First-principles data

At the PBE0@PBE level, a (10-10) thin film of cadmium selenide (CdSe) (roughly 15 angstroms thick) shows a CBM depth below vacuum of 4.1 eV. At the HSE06@PBE level, the CaFCl (11-20) surface (P6_3/mmc) (5.9 Å thick layer) shows a CBM depth below vacuum of 1.4 eV. According to PBEsol, the (10-10) surface of CsRbCl2 (P-3m1) (16.0 Å film) has a CBM depth below vacuum of 1.8 eV. According to PBE, the (010) surface plane of hydrophilite (calcium chloride) (16.2 Å thick layer) has a CBM depth below vacuum of 2.6 eV. At the revPBE level, a sheet of In6Se3Te2S (remark: doubtful) shows a CBM depth below vacuum of 3.9 eV. At the r2SCAN+D3(BJ) level, a two-dimensional crystal of bismuth bromide (BiBr3) (C2/m) (1-layer-thick film) shows a CBM depth below vacuum of 4.1 eV. According to PBEsol, the zinc blende cadmium oxide (110) surface (5.4 Å thick layer) has a CBM depth below vacuum of 4.8 eV. At the PBE+D3(BJ) level, the chalcopyrite zinc germanium phosphide (110) surface (5.8 Å thick layer) shows a CBM depth below vacuum of 5.1 eV. In the lab, ZnGeP2 (I-42d) shows an electron affinity of 3.5 eV. According to HSE06@PBE, the (001) surface of diamond cubic Si (Fd-3m) (15.0 Å film, hydrogen-capped) has a CBM depth below vacuum of 3.6 eV. According to PBE, the chalcopyrite zinc tin antimonide (110) surface (9.0 Å thick layer) has a CBM depth below vacuum of 4.4 eV. According to HSE06@PBE, the (11-20) surface plane of lanthanum yttrium oxide (LaYO3) (P-3m1) (3.8 Å thick layer) has a CBM depth below vacuum of 1.3 eV. At the PBE+D3 level, a two-dimensional crystal of Sn4SSe7 (Pm) (2-layer slab) (remark: doubtful) shows a CBM depth below vacuum of 5.4 eV. At the HSE06 level, a two-dimensional crystal of germanium monosulfide (GeS) shows a CBM depth below vacuum of 3.1 eV. According to PBE+U, the (010) surface of brookite TiO2 (Pbca) (4.6 Å film) has a CBM depth below vacuum of 4.2 eV. In the lab, TiO2 (phase not stated) shows an electron affinity of 3.9 eV. According to PBE, the orthorhombic tin monosulfide (010) surface (Pnma) (8.1 Å thick layer) has a CBM depth below vacuum of 4.0 eV. In experiments on SnS (Pnma), the electron affinity is 3.65 eV (single crystal, 300 K, XPS and IPES). At the PBE level, the GaAl2As3 (100) surface (I-4m2) (10.0 Å thick layer) shows a CBM depth below vacuum of 4.4 eV.